Computed values

[r2SCAN, of the electrons alone, at long wavelengths] CaY2O4 [Pnma]: birefringence = 0.046, real part of the refractive index = 1.980
[r2SCAN, of the electrons alone, at long wavelengths] spinel zinc gallate [Fd-3m]: birefringence = 0.000, real part of the refractive index = 1.960 [measured: refractive index = 1.936 (spinel, single crystal, at 800 nm, ellipsometry)]
[r2SCAN, of the electrons alone, at long wavelengths] Ga2Si2O7 [P21/c]: birefringence = 0.033, real part of the refractive index = 1.741
[r2SCAN, of the electrons alone, at long wavelengths] zirconium molybdate [C2/m]: birefringence = 0.189, real part of the refractive index = 2.054
[r2SCAN, of the electrons alone, at long wavelengths] dehydroxylated pyrophyllite (Al2Si4O11) [P-1]: birefringence = 0.027, real part of the refractive index = 1.539
[r2SCAN, of the electrons alone, at long wavelengths] LaGeSbO6 [P312]: birefringence = 0.057, real part of the refractive index = 1.920
[HSE06, of the electrons alone, at long wavelengths] Zn3W2O9 [P21/m]: birefringence = 0.028, real part of the refractive index = 1.743
[HSE06, on the structure from r2SCAN, of the electrons alone, at long wavelengths] Gd3AlO6 [Cmc21]: birefringence = 0.018, real part of the refractive index = 1.918
[r2SCAN, of the electrons alone, at long wavelengths] double perovskite La2MgGeO6: birefringence = 0.040, real part of the refractive index = 2.094
[HSE06, on the structure from r2SCAN, of the electrons alone, at long wavelengths] YMoO3 [Pnma]: birefringence = 0.141, real part of the refractive index = 2.334
[r2SCAN, of the electrons alone, at long wavelengths] magnesium metasilicate [C2/c]: birefringence = 0.025, real part of the refractive index = 1.620 [measured: MgSiO3 (enstatite (orthorhombic)): refractive index = 1.65 (at 589 nm, single value); MgSiO3 (enstatite, Pbca): size of the birefringence = 0.01 (at 589 nm)]
[HSE06, on the structure from r2SCAN, of the electrons alone, at long wavelengths] perovskite calcium manganite [Pnma]: birefringence = 0.021, real part of the refractive index = 2.625